When ordered Sc0.6In0.4N in I4/mmm, no. 139 (+2.25% uniaxial strain along [001], other dimensions held) is calculated with GGA-PBE, the hole mass (harmonic mean over directions) is 0.531 m_e, the energy relative to the unstrained cell is 4.813 meV/atom and the uniaxial stress, positive in tension is 5.641 GPa.

When ScGaNAs in P3m1, no. 156 is calculated with GGA-PBE, the hole mass (harmonic mean over directions) is 0.215 m_e, the shear modulus (Hill average) is 37.87 GPa, the Young's modulus (Hill average) is 99.22 GPa, the elastic constant C11 is 168.2 GPa and the elastic constant C12 is 76.94 GPa.

We ran GGA-PBEsol on PbZrO3 in Amm2 (-1.6% biaxial strain in the (001) plane) and found that its hole mass (harmonic mean over directions) is 0.556 m_e, its energy relative to the unstrained cell is 6.494 meV/atom and its mean in-plane stress, positive in tension is -4.317 GPa.

We ran LAK on Ruddlesden–Popper Ti2Sr3O7 in I4/mmm, no. 139 (-1.6% uniaxial strain along [110]) and found that its hole mass (harmonic mean over directions) is 1.453 m_e.

When rock-salt lithium fluoride (+1.6% uniaxial strain along [001], other dimensions held) is calculated with GGA-PBEsol (remark: doubtful), the hole mass (harmonic mean over directions) is 2.471 m_e.

When TiSiC2 in Pm, no. 6 is calculated with r²SCAN (remark: doubtful), the hole mass (harmonic mean over directions) is 2.512 m_e.

When ZnCdGeSiO6 in R3 (+1% uniaxial strain along [0001]) is calculated with GGA-PBEsol (remark: doubtful), the hole mass (harmonic mean over directions) is 2.208 m_e.

We ran GGA-PBEsol on wurtzite aluminum phosphide in P63mc, no. 186 and found that its hole mass (harmonic mean over directions) is 0.446 m_e, its shear modulus (Hill average) is 44.30 GPa, its Young's modulus (Hill average) is 113.6 GPa, its elastic constant C11 is 152.1 GPa and its elastic constant C12 is 60.94 GPa.